Simulation summary

We ran r2SCAN+rVV10 on rhombohedral Ac3 Na4 Np1 S8 in R-3m and found that its hole mass (in the ab plane) is 2.9 m_e.
When hexagonal As1 Ge2 Ti6 in P-62m is calculated with r²SCAN, the volume is 16.1 Å³/atom.
We ran r2SCAN+U+rVV10 on monoclinic Br8 Mn1 Pb2 Sr1 in P2/m and found that its nearest neighbours (Mn–Br) is 2.70 Å, its nearest neighbours (Pb–Br) is 3.01 Å and its nearest neighbours (Sr–Br) is 3.01 Å.
We ran r²SCAN on tetragonal Co1 Fe1 Hf4 in I422 and found that its formation energy is -0.11 eV/atom.